K2BiRuO6 in Fm-3m, on the lattice of K2NbRuO6 / r²SCAN-L (remark: doubtful: the cell isn't fully relaxed) / density of states within about 0.2 eV of the Fermi energy: 0.279 states/eV per atom / spin polarisation near the Fermi level: 80.74 % / largest local spin magnetic moment μ_spin: 1.721 μ_B
Ti2Nb3Ta2 in R-3m, on the lattice of Ta2W3Ti2 / hybrid DFT (HSE06) / density of states within about 0.2 eV of the Fermi energy: 1.259 states/eV per atom
La4O3 in I4/mmm, +1% biaxial strain in the (001) plane, other dimensions held / TPSS / density of states within about 0.2 eV of the Fermi energy: 0.706 states/eV per atom
ReNaF6 in R-3m / DFT (r2SCAN) (remark: doubtful: the average over energy may be far from the value at the Fermi level itself, and can even change the other way) / density of states within about 0.2 eV of the Fermi energy: 0.675 states/eV per atom